Computed values

## NaCl-type Al$_{0.67}$Sc$_{0.33}$N with 8.33% Ca and 8.33% Ti substitution on the cation sublattice, 0 GPa, Al$_{24}$Sc$_{16}$Ti$_4$Ca$_4$N$_{48}$ quasirandom supercell, single configuration
r2SCAN+rVV10 results
CN_eff(Al): 5.5
average bond length of Al: 2.070 Å
CN_eff(Sc): 5.8
average bond length of Sc: 2.186 Å
CN_eff(Ca): 5.8
average bond length of Ca: 2.296 Å